DFT results

Calculations on monolayer In2Se3-tet stacked on monolayer HfSSe with r2SCAN+rVV10 with HSE06 band edges yield a conduction band offset ΔE_c (positive if lower in the bottom layer) of 0.761 eV.